Simulation summary

monoclinic MgN6Ti5 in C2/m
functional: DFT-PBEsol
shear elastic modulus: 199 GPa
modulus of elasticity in tension: 482 GPa

orthorhombic CuIr2Y2 in Immm
functional: DFT-r2SCAN
shear elastic modulus: 41 GPa
modulus of elasticity in tension: 112 GPa

NaAcAu2 in Fm-3m
functional: DFT-r2SCAN
shear elastic modulus: 4 GPa
modulus of elasticity in tension: 13 GPa

Nb3As in P42/n
functional: DFT-r2SCAN
shear elastic modulus: 68 GPa
modulus of elasticity in tension: 182 GPa

orthorhombic B3InO6 in Ibam
functional: DFT-r2SCAN
shear elastic modulus: 61 GPa
modulus of elasticity in tension: 162 GPa

orthorhombic Nb4Si5V2 in Ibam
functional: DFT-r2SCAN
shear elastic modulus: 130 GPa
modulus of elasticity in tension: 322 GPa

orthorhombic NdNiRu in Imma
functional: DFT-r2SCAN
shear elastic modulus: 41 GPa
modulus of elasticity in tension: 111 GPa

orthorhombic AlCo2Pr2 in Immm
functional: DFT-r2SCAN
shear elastic modulus: 23 GPa
modulus of elasticity in tension: 61 GPa

cubic MgPdY4 in F-43m
functional: DFT-r2SCAN
shear elastic modulus: 21 GPa
modulus of elasticity in tension: 55 GPa

tetragonal Gd2O2Te in I4/mmm
functional: DFT-r2SCAN
shear elastic modulus: 41 GPa
modulus of elasticity in tension: 106 GPa

rhombohedral F6K4Mn in R-3c
functional: r2SCAN+U
shear elastic modulus: 19 GPa
modulus of elasticity in tension: 48 GPa

hexagonal AlN2Y3 in P63/mmc
functional: r2SCAN+rVV10
shear elastic modulus: 74 GPa
modulus of elasticity in tension: 182 GPa

Ti5Si3C in P63/mcm
functional: DFT-r2SCAN
shear elastic modulus: 119 GPa
modulus of elasticity in tension: 286 GPa

monoclinic Ta2Te3 in C2/m
functional: r2SCAN+D4
shear elastic modulus: 24 GPa
modulus of elasticity in tension: 60 GPa

Sr3Al2O6 in R3c
functional: DFT-r2SCAN
shear elastic modulus: 47 GPa
modulus of elasticity in tension: 123 GPa

Ti2Mo2C3 in C2/m
functional: DFT (LDA)
shear elastic modulus: 170 GPa
modulus of elasticity in tension: 418 GPa